DFT results

* Ni2GeSi [P21/m], +2.4% biaxial strain in the (001) plane: GGA-PBE DOS within ~0.2 eV of E_F 0.265 states/eV per atom
* intermetallic LiLaIn6 [P4/mmm], +3% uniaxial strain along [110]: RPBE DOS within ~0.2 eV of E_F 0.470 states/eV per atom